Computed values

| crystal | space group | functional | result |
|---|---|---|---|
| Mn3Cl5 | P-3m1 | r2SCAN+U+rVV10 | volume 23 Å³ per atom |
| AsTeO₄F | P4/n, No. 85 | r2SCAN+rVV10 | energy of formation -1.4 eV per atom |
| Pd₆In₂Si | P6̄2m, No. 189 | r2SCAN | net moment 0.0 μB per atom |
| Rb₃NbTe₄ | I4̄3m, No. 217 | r2SCAN+rVV10 | volume 42 Å³ per atom |